Simulation summary

the reaction CCHO* + O* → CCO* + OH* on Mo(321) by RPBE//rev-vdW-DF2 (remark: not checked against measurements) => ΔE_rxn (species adsorbed separately) 0.56 eV
gas-phase dissociative ionization e⁻ + Zr(OEt)2 → Zr(OEt)⁺ + OEt + 2 e⁻ by B2GP-PLYP-D3(BJ)//ωB97X-D3(BJ) (remark: not checked against measurements; a ground state's spin is unsure; a structure keeps a stray imaginary mode) => minimum energy thermochemically required for the reaction at 0 K 10.78 eV